Computed values

Crystal  Space group  Method  Short-range HFX fraction α_SR (tuned) [%]  Spread of the WF selected for tuning [Å²]
Cs2AgBiBr6  Fm-3m  an optimally tuned hybrid (PBE-based)  42.4  1.90
trigonal BiAlCl₆  P3̄1c  an optimally tuned hybrid (PBE-based)  40.7  1.38
cubic MgTeSe  P2₁3  an optimally tuned hybrid (PBE-based)  32.1  3.06
tetragonal Li₂Mg₂In₃P₅  I4̄m2  an optimally tuned hybrid (PBE-based)  26.5  2.85
trigonal ZnHfN₂  P3m1  an optimally tuned hybrid (PBE-based)  19.3  1.77
monoclinic CsZnAuCl₄  C2  an optimally tuned hybrid (PBE-based)  39.9  2.20
hexagonal Rb₆ZnTe₄  P6₃mc  an optimally tuned hybrid (PBE-based)  43.8  3.22
rhombohedral Ca₂ZrTiO₆  R3  an optimally tuned hybrid (PBE-based)  25.0  1.16
MgGaI3  R-3  an optimally tuned hybrid (PBE-based)  43.6  2.54
rhombohedral CaCdSn₂O₆  R3  an optimally tuned hybrid (PBE-based)  24.7  1.00
LiCa3Ag2P3  Amm2  an optimally tuned hybrid (PBE-based)  22.4  3.11
orthorhombic Li₂CdSiS₄  Pmn2₁  an optimally tuned hybrid (PBE-based)  35.9  1.90